First-principles data

We ran r²SCAN on Cl diffusion along the symmetrical [1-10] tilt boundary (Σ = 3, (111) boundary plane) in face-centred cubic Rh (remark: this method missed its lab check) and found that its Em(Cl_Rh–V_Rh) along [1-10] is 2.00 eV, its Em(Cl_Rh–V_Rh) along [11-2] is 2.00 eV, its barrier to chlorine migration by an interstitial or interstitialcy mechanism along [1-10] is 1.27 eV and its barrier to chlorine migration by an interstitial or interstitialcy mechanism along [11-2] is 1.27 eV.